Calculated properties

compound  symmetry  theory  wavelength of the dip in R(λ) [nm]  reflectivity at the dip [%]
AuZnAl  F-43m  r2SCAN  400  28
SrNi4Al8  I4/mmm, #139  r2SCAN  610  45